- Mg2V4CN in P-3m1, trigonal: PBEsol (remark: without LO-TO splitting) highest Γ-point phonon frequency 724 1/cm
- Ba2RuSnO6 in P4/mmm: r2SCAN (remark: doubtful; without LO-TO splitting) highest Γ-point phonon frequency 690 1/cm